Calculated properties

## Na2La2Th5 in P-3m1, face: (0 0 1)
r²SCAN+rVV10 results
relative area of the {0001} form in the equilibrium morphology: 60 %

## trigonal IrTe2, face: (0 0 1)
r²SCAN results
relative area of the {0001} form in the equilibrium morphology: 49 %